Crystal	Method	Remark	Defect segregation energy, E_seg, from the TiN bulk to the boundary (negative for attraction) [eV]
diffusion of the Ti self-interstitial along the Σ5 (210)[001] symmetric tilt grain boundary in rock-salt TiN	r2SCAN	not checked against measurements	-8.26